Simulation summary

Compound; Symmetry; System; Theory; Hole conductivity effective mass (directional harmonic mean) [m₀]; Energy difference ΔE with respect to the unstrained lattice [meV/atom]; Uniaxial stress (tension positive) [GPa]
Ca4SbBr5; #12; uniaxially strained by +3% along [010], zero transverse strain; GGA-PBEsol; 0.561; 4.036; 1.296